With r²SCAN+rVV10, we obtain for Nd3S2Cl5 in P21/c a mean Bader basin volume (Nd) of 18.4 Å³, a mean Bader basin volume (S) of 27.4 Å³ and a mean Bader basin volume (Cl) of 28.0 Å³.

Calculations on Ni8ZnGe2 in Immm with r2SCAN yield a mean Bader basin volume (Ni) of 11.4 Å³, a mean Bader basin volume (Zn) of 10.7 Å³ and a mean Bader basin volume (Ge) of 12.6 Å³.

Calculations on MnIrPt6 in C2/m with r2SCAN yield a mean Bader basin volume (Mn) of 9.6 Å³, a mean Bader basin volume (Ir) of 15.0 Å³ and a mean Bader basin volume (Pt) of 15.9 Å³.

With r2SCAN, we obtain for Mg3CrRh4 in P4/mmm a mean Bader basin volume (Mg) of 5.1 Å³, a mean Bader basin volume (Cr) of 10.2 Å³ and a mean Bader basin volume (Rh) of 22.5 Å³.

Calculations on Sc3Hf5N8 in R-3m with r2SCAN yield a mean Bader basin volume (Sc) of 8.9 Å³, a mean Bader basin volume (Hf) of 11.0 Å³ and a mean Bader basin volume (N) of 12.8 Å³.

With r2SCAN, we obtain for Ni2AuSe3 in P-3m1 a mean Bader basin volume (Ni) of 10.8 Å³, a mean Bader basin volume (Au) of 22.1 Å³ and a mean Bader basin volume (Se) of 21.3 Å³.

Calculations on Ni2(SeO3)F2 in Pnma with r²SCAN+U yield a mean Bader basin volume (Ni) of 9.0 Å³, a mean Bader basin volume (Se) of 13.8 Å³, a mean Bader basin volume (O) of 12.6 Å³ and a mean Bader basin volume (F) of 11.8 Å³.

With r2SCAN, we obtain for YSc2Fe in P4/mmm a mean Bader basin volume (Y) of 31.4 Å³, a mean Bader basin volume (Sc) of 15.1 Å³ and a mean Bader basin volume (Fe) of 27.7 Å³.